- monoclinic ordered Sc0.25Ga0.75N [Cm], Ag at an interstitial site: the study of a defect in DD-RSH-CAM (with r²SCAN's lattice and size correction) deepest defect level from the nearest band edge (DD-RSH-CAM) 0.66 eV
- orthorhombic YSn2 [Cmcm], (021) face: DFT-PBEsol vacuum work function 4.29 eV